Calculated properties

cubic Cu64O [F-43m], non-spin-polarized by r2SCAN -> V/N 11.5 Å³/atom
(11-1)-oriented monoclinic In2O7V2 surface [C2/m] by r2SCAN+U+rVV10 -> specific surface energy 1.21 J/m2
Bi23Ge2AsO40 [P1] by r2SCANh -> V/N 15.9 Å³/atom
Hf18Ti9C27N [C2/m], no spin by r2SCAN -> density 10.32 g/cc, cohesive energy 7.66 eV atom⁻¹, DOS at EF 0.136 per eV per atom
Sr3Ga2O6 [R-3m] by HSE06 -> calculated Eg (direct) 4.46 eV
monoclinic Ga2Se5 [C2/m] by optB86b-vdW -> E_form -0.39 eV atom⁻¹
h-BN [P63/mmc], C on N's site by r2SCAN+rVV10, against HSE06's band edges -> EA − EV 2.54 eV, ionization energy of the deepest defect level, measured from the nearer band edge 2.54 eV, defect emission peak energy 2.63 eV, classical energy barrier to non-radiative capture at the defect 4.94 eV
MoRu3 [P-6m2], dilute As solute by r2SCAN -> ΔH_sol(As) -0.41 eV, ΔH_sol(As) at saturation 0.30 eV, V(cell with one As solute) − V(pristine cell) -0.9 Å³
monoclinic CsGeS4Y [P21] by r2SCAN -> E_form -1.49 eV atom⁻¹
orthorhombic N48OsW23 [C222] by r2SCAN -> magnetic moment per atom 0.00 μB per atom
DyZnAsO [P4/nmm] by r2SCAN -> shear modulus of elasticity 41 GPa, modulus of elasticity in tension 106 GPa
SrY2O4 [Pnma], (100) surface by r2SCAN -> specific surface energy 1.17 J/m2